Simulation summary

Q: What does r²SCAN+rVV10 give for AlCl3 precursor or reactant on a fluorinated α-Al2O3(0001) surface with 15.3 bridging fluorine atoms per nm² (molecular adsorption, coverage 0.73 nm⁻²)?
A: The d_min(Al_ads···F_surf), nonbonded is 2.62 Å and the largest Δr(Al–Cl) upon adsorption is 0.008 Å.